Calculated properties

At the DFT-r2SCAN level, an O atom (bonded to 4 In; 2.54 Å from the defect) at interstitial H (charge -1; as a hydroxyl; nearest metals In at 2.5 Å, Ga at 2.6 Å, In at 2.8 Å, In at 2.8 Å and Zn at 2.9 Å) in low-density non-crystalline InGaZnO4 (mass density 5.53 g/cm³) (remark: not checked against measurements; a learned potential made the glass; it may ionize in a larger cell; metals trap two of the electrons, and in HSE06 such forms are almost never as stable as charge +1; without the cell's charged background, about 0.2 eV higher per unit of positive charge; with the core hole its sign may differ) shows an initial-state O 1s binding-energy shift (relative to its element's mean in the defect-free film) of -0.06 eV and an initial-state O 1s binding-energy shift (relative to the same atom without the defect) of 0.10 eV.
According to PBEsol on HSE06 geometries, the P–Mg complex (P_Si–Mg_Si) in quartz (silicon(IV) oxide) (space group No. 154) (charge 0, spin 1/2, about C1 symmetry, nucleus: O with 1 Si at 1.56 Å and 1 Mg at 1.83 Å, 3.05 Å from the atom with the most spin) (remark: HSE06, which gave the structure, may spread the hole too far) has an isotropic ¹⁷O hyperfine coupling a of -2.60 MHz, an axial ¹⁷O hyperfine coupling b (A∥ = a + 2b) of -16.9 MHz, a quadrupole coupling eQVzz/h of ¹⁷O of -1.63 MHz and a net spin on the atom (in its Voronoi cell) of 0.116 electrons.
According to rev-vdW-DF2, the surface reaction CHCCHCCHCHO(ads) + O(ads) → CHCCHCCHCO(ads) + OH(ads) on Ru(0001) has a C-H distance in the transition state (breaking bond) of 1.54 Å, a H-O distance in the transition state (forming bond) of 1.41 Å, a magnitude of the transition state's imaginary frequency (rigid slab) of 1502 cm-1, a net Bader charge on the adsorbate in the transition state of -2.01 e and a zero-point correction to the forward barrier of -0.13 eV.
At the r2SCAN+rVV10 level, bis(tert-butylimido)bis(dimethylamido)molybdenum adsorbed on a full inhibitor layer of (dimethylamino)trimethylsilane (bound by SiMe3(NMe2) → SiC5H14N* + ½ H2; 2.0 per nm²), less one molecule per cell, on clean (110) surface of molybdenum (supercell area of 1.54 nm²) shows a shortest distance from the molecule's N to the surface's Mo of 2.17 Å, a shortest distance from the molecule's Mo to the surface's Mo of 2.78 Å, a height of the precursor's Mo above the undisturbed layer's top heavy atom of -2.3 Å and a net Bader charge of the adsorbed molecule of -1.13 e.
At the DFT-PBEsol level, a 4-atom Mo cluster on hydroxylated monoclinic HfO2(-111), with 2.3 terminal OH and 2.3 bridging OH per nm² (lowest form found, unreacted with the surface) (remark: the same calculation in r2SCAN+rVV10 missed its lab check; rests on an intact structure that is metastable against reacting with the surface; a cluster reacted with the surface in this method) shows a binding energy per atom against isolated adatoms (positive if bound) of 2.33 eV, an energy per atom relative to the bulk metal of 2.79 eV, a binding energy per atom against free atoms (positive if bound) of 4.33 eV and an energy to split into adsorbed clusters of 2 and 2 atoms of 3.33 eV.